Computed values

* PrMg(110)/orthorhombic SrZrO₃(010) stack: r²SCAN+rVV10 with HSE06 band edges (remark: this method failed a lab check: a barrier's change between two metals on one substrate; 4f levels left out) electron injection barrier 0.952 eV, hole injection barrier 4.35 eV
* FeAl₆(111)/OsSi(110) stack: r²SCAN+rVV10 with HSE06 band edges (remark: this method failed a lab check: a barrier's change between two metals on one substrate) electron injection barrier 0.721 eV, hole injection barrier 0.0731 eV
* RuAl(100)/Cu₂CdGeSe₄(001) stack: r²SCAN+rVV10 with HSE06 band edges (remark: this method failed a lab check: a barrier's change between two metals on one substrate) electron injection barrier 0.123 eV, hole injection barrier 0.705 eV
* Nb₃Se₄(101̄0)/Ba₂OTe(001) stack: r²SCAN+rVV10 with HSE06 band edges (remark: this method failed a lab check: a barrier's change between two metals on one substrate) electron injection barrier 0.502 eV, hole injection barrier 1.91 eV